Simulation summary

a-SiO2 with a surface OH coverage of 4.1 per nm², reaction [C11H19O2]* + Hf(NMe2)4 → NMe2* + [C11H19O2]Hf(NMe2)3* (Hf(NMe2)4 = tetrakis(dimethylamido)hafnium) at a full inhibitor layer of 2,2,6,6-tetramethyl-3,5-heptanedione (enol) (bound by Hthd + OH* → C11H19O2* + H2O; 1.4 per nm²), less one molecule per cell,, 1.45 nm² surface unit cell, gas-phase pressure of 10 Pa; transition-state theory on rev-vdW-DF2//r²SCAN+rVV10 (remark: not checked against measurements; from a constrained structure, not a true saddle; one patch of a glass that a learned potential made; the slab has a lower form; with estimated vibrations); log10 of the first-order rate constant for reaction of the adsorbed species, in s⁻¹, at 250 °C: -7.3